crystal & symmetry & case & theory & result \\
\hline
SrRh2Sn2 & Cmme & - & DFT-HSE06 & density of states N(E) averaged over approximately E$_{F}$ ± 0.4 eV 0.445 states/eV per atom \\
MgZn$_{3}$SSe$_{3}$ & P3m1 & - & DFT-PBEsol & volume 22.4 Å^3/atom \\
TiCo & Pm-3m & - & DFT-r2SCAN & density of states N(E) averaged over approximately E$_{F}$ ± 0.4 eV 0.647 states/eV per atom; spin polarization around the Fermi energy 63.14 %; largest on-site spin moment 1.285 μB \\
K$_{3}$Rb$_{5}$Pd$_{4}$S$_{4}$Se$_{4}$ & P1 & - & DFT-PBEsol & enthalpy of mixing ΔH$_{mix}$ from the Cm end members Rb$_{2}$PdSSe and K$_{2}$PdSSe 2.557 meV/atom \\
ilmenite cadmium metastannate & R-3 & Sn-site Be, 1 of 8 replaced & r²SCAN+D3(BJ)-ATM & net magnetic moment of the simulation cell (spin only) 2 μB; largest on-site spin moment 0.538 μB \\
MnPt12In3 & P4/mmm & Al substituting for In (site 1 of 2), 1 in 6 & DFT-PBEsol & density of states N(E) averaged over approximately E$_{F}$ ± 0.4 eV 0.693 states/eV per atom; spin polarization around the Fermi energy 15.04 %; net magnetic moment of the simulation cell (spin only) 7.651 μB; largest on-site spin moment 3.668 μB \\
TaPdCu$_{4}$ & F-43m & Pd-site Ag, 1 of 4 replaced & DFT-PBEsol & substitution energy 1.11 eV \\
Hf$_{2}$NbSnS$_{8}$ & P2/m & - & HISS & density of states N(E) averaged over approximately E$_{F}$ ± 0.4 eV 0.180 states/eV per atom \\
Na$_{2}$LaSbTe$_{2}$S$_{2}$ & P2/m & - & DFT-r2SCAN & theoretical density 4.427 g/cm³; average nearest-neighbor distance 2.945 Å; cell length a 7.544 Å; b 4.310 Å; length of lattice vector c 7.701 Å; angle between the a and c axes of the conventional cell 110.3 deg \\
TaVCrC$_{2}$(11-20) slab & R3m & 8.9-Å-thick slab & WC & workfunction 3.66 eV \\
Ag$_{4}$Cu$_{3}$ & C2/m & - & DFT-PBEsol & density of states N(E) averaged over approximately E$_{F}$ ± 0.2 eV 0.280 states/eV per atom \\
MoPt3Pd3 & P63/m & - & vdW-DF-cx & density of states N(E) averaged over approximately E$_{F}$ ± 0.4 eV 0.927 states/eV per atom \\